{"formula": "monoclinic RbV₂O₄", "sg": "#12", "xc": "GGA-PBE", "magnetization M [μB/atom]": 0.43}
{"formula": "tetragonal ordered Cs₀.₅Na₀.₅F", "sg": "#129", "xc": "r²SCAN", "magnetization M [μB/atom]": 0.00}